DFT results

Calculations on a shorted capacitor of polar (Pca21) Hf0.5Zr0.5O2 (111) between Ru(0001) electrodes (6 cation planes thick, ordered alloy, hcp Ru strained to fit the film, abrupt single-domain model, polarization counted from cubic fluorite, with Al in place of all the outermost cations and 1/2 O removed for each outermost cation at its top interface) with TASK on r²SCAN+rVV10 geometries (remark: not checked against measurements) yield a change in mean electron barrier of both interfaces on polarization reversal (Pup − P_down) of -0.18 eV.
Calculations on the short-circuited TiN(111)/Pca2_1-Hf0.5Zr0.5O2(001)/TiN(111) heterostructure with each electrode terminated by its Ti plane (8 cation planes thick, ordered alloy, rock-salt TiN strained to fit the film, abrupt single-domain model, polarization counted from cubic fluorite, with 1/2 N added for each outermost cation at its top interface) with r²SCAN+rVV10 (remark: not checked against measurements; a band edge is near the Fermi level in r2SCAN+rVV10, so carriers may spill into the film) yield a change in mean electron barrier of both interfaces on polarization reversal (Pup − P_down) of -0.24 eV.
Calculations on (001)-oriented polar orthorhombic Hf0.5Zr0.5O2 (space group Pca2_1) between short-circuited (110)-oriented molybdenum electrodes (8 cation planes thick, ordered alloy, bcc Mo strained to fit the film, abrupt single-domain model, polarization counted from cubic fluorite, with 1/2 O added and 1/2 H added for each outermost cation at its top interface) with RPBE on r²SCAN+rVV10 geometries (remark: not checked against measurements) yield a change in mean electron barrier of both interfaces on polarization reversal (Pup − P_down) of -0.06 eV and an areal energy difference ΔE/A (polarised up minus polarised down) of 0.06 J m-2.
Calculations on a shorted capacitor of tetragonal (P4mm) PbTiO3 (001) between Pt(001) electrodes (16 cation planes thick, ending in TiO2 below and PbO above, fcc Pt strained to fit the film, abrupt single-domain model) with PBEsol on r²SCAN+rVV10 geometries (remark: not checked against measurements; a band edge is near the Fermi level in r2SCAN+rVV10, so carriers may spill into the film) yield a change in mean electron barrier of both interfaces on polarization reversal (Pup − P_down) of 0.31 eV.
With TASK on r²SCAN+rVV10 geometries, we obtain for a tetragonal PbTiO3(001) film (space group P4mm) between two short-circuited SrO-terminated SrRuO3(001) electrodes (17 cation planes thick, ending in TiO2, cubic perovskite SrRuO3 strained to fit the film, abrupt single-domain model, with Hf in place of all the outermost cations at its top interface) (remark: not checked against measurements; sensitive to spin; a band edge is near the Fermi level in r2SCAN+rVV10, so carriers may spill into the film; carriers spilled into the film in r2SCAN+rVV10, so barriers and fields reflect a pinned band edge, not the interface) a change in mean electron barrier of both interfaces on polarization reversal (Pup − P_down) of 0.70 eV.